formula	symmetry	functional	formation energy from the elements [eV per atom]
SrIr2B2	Fddd	DFT (PBEsol)	-0.59